Calculated properties

a-InGaZnO (In:Ga:Zn = 1:1:2), Ga atom (with a share of the trapped electrons; neighbours O at 1.84, 1.86 and 1.90 Å; nearest metal Zn at 2.55 Å; 1.73 Å from the defect) at an O vacancy (charge 0; the missing O was bonded to 1 In, 1 Ga and 2 Zn; nearest metals Ga at 1.7 Å, Zn at 1.7 Å, In at 1.8 Å, Zn at 2.3 Å and In at 3.4 Å) by r²SCAN (remark: not checked against measurements; a learned potential made the glass; with the core hole its sign may differ) => initial-state chemical shift of the Ga 1s binding energy from its mean in the defect-free film 0.05 eV, initial-state Ga 1s core-level shift (CLS) from the same atom's binding energy in the pristine structure 0.25 eV